Calculated properties

At the PBEsol level, TaVCo4 (F-43m) (-2.4% uniaxial strain along [001]) shows a mass per unit volume of 11.25 g cm⁻³, a nearest-neighbor distance averaged over all atoms of 2.406 angstrom, a minimum first-shell coordination distance d_min of V of 2.651 angstrom, a maximum first-shell V–neighbour separation r_max of 2.820 angstrom and an average lateral strain of 0.803 %. According to PBEsol, Te2V2O9 (Fdd2) has an effective mass of electrons of 8.62 mₑ. According to r2SCAN, an ultrathin sheet of InGaTe3 has an average in-plane Young's modulus Y2D of 59.08 N/m. At the LDA level, silver antimony diselenide (#123) (+1.5% uniaxial deformation along [110]) shows a density of states N(E) averaged over approximately EF ± 0.2 eV of 0.276 states/eV per atom, a mean Fermi speed of 4.363 10⁵ m/s, an energy relative to the unstrained structure of 1.989 meV/atom and a tension-positive uniaxial stress of 1.796 GPa. According to SevenNet-l3i5 (machine-learned potential), thorium(IV) oxide (#225) ((001)-plane biaxial strain: +2%, cell clamped out of plane) has an energy relative to the unstrained structure of 16.25 meV/atom and a ⟨σ∥⟩ (tension positive) of 8.469 GPa. In the lab, unstrained CaTiO3 (Pnma) shows a band gap of 3.5 eV (powder). At the PBE level, calcium titanium trioxide (#221) (at the lattice parameters of PbTiO3) shows a calculated bandgap energy of 1.78 eV. According to PBEsol, an ultrathin sheet of MgGeSe3 (at the lattice parameters of CdGeSe3) has a density of states N(E) averaged over approximately EF ± 0.2 eV of 0.430 states/eV per atom. At the PBEsol level, WGeSi (#65) ((001)-plane biaxial strain: +2.4%, cell clamped out of plane) shows a density of states N(E) averaged over approximately EF ± 0.2 eV of 0.240 states/eV per atom. At the PBE level, TiSiC2 (#186) ((11-20) biaxial strain, ε = +1.6%) shows an effective mass of electrons of 0.71 mₑ. According to MEAM (force field), Fe3Co4 (#166) has an elastic constant C44 of 100.7 GPa. At the RPBE level, zirconium(IV) carbide (#186) (initially P63mc, polymorph 2) shows a calculated minimum vertical band gap of 0.749 eV. At the MACE-MPA-0 (machine-learned potential) level, Co3BiO8 (#166) shows a volume of 12.0 A^3/atom. According to MACE-MPA-0 (machine-learned potential), PtCuAl2 (#10) (remark: without LO-TO splitting) has a top zone-centre optical mode of 307 cm-1. According to PBE0@PBE, zinc-blende hafnium(IV) carbide (remark: doubtful: the step to a band edge, which was taken from another method's bands, may not hold here) has a calculated minimum vertical band gap of 1.492 eV. According to optB88-vdW, WMo2ReS8 (Pmm2) (+1.5% uniaxial strain along [001], other dimensions held) (remark: doubtful: the average over energy may be far from the value at the Fermi level itself, and can even change the other way) has a density of states N(E) averaged over approximately EF ± 0.4 eV of 0.236 states/eV per atom. At the RPBE level, an ultrathin sheet of CuSnO2 (ε_biax = +0.8% in plane) shows a minimum optical phonon frequency ω_min at the Γ point (imaginary modes negative) of 147.4 cm-1. According to non-SCC DFTB+LJ (tight binding), a sheet of MoS2 (remark: without LO-TO splitting) has a top zone-centre optical mode of 727 cm-1. At the rev-vdW-DF2 level, PbSnCO (#156) shows a formation energy per atom of 0.01 eV/atom. According to PBE+D3(BJ), an ultrathin sheet of In4TeSe2S has an effective mass of electrons of 0.20 mₑ. According to PW91, V6PtPd (#123) ((001) biaxial strain, ε = +1%) has a density of states N(E) averaged over approximately EF ± 0.2 eV of 1.345 states/eV per atom. At the PET-OMat-S (machine-learned potential) level, Ga2Al2SnO8 (#12) shows a volume of 11.6 A^3/atom. At the PBEsol level, Co3Ni2Si10 (#12) (+1% uniaxial deformation along [001]) shows a maximum first-shell Si–neighbour separation r_max of 2.685 angstrom and an average lateral strain of -0.242 %. At the Stillinger-Weber (force field) level, Cd2SeTe (P-4m2) (remark: without LO-TO splitting) shows a top zone-centre optical mode of 242 cm-1. According to PET-OMat-S (machine-learned potential), Ge6SSe3Te2 (#12) has an arithmetic mean of the Voigt and Reuss shear moduli of 24.78 GPa, an E_VRH of 57.57 GPa, a Hill-averaged Poisson ratio of 0.162, a vL (polycrystal) of 3.334 km/s, a speed of sound (shear waves, polycrystal) of 2.118 km/s and a Debye temperature ΘD from the average sound velocity of 240.2 K.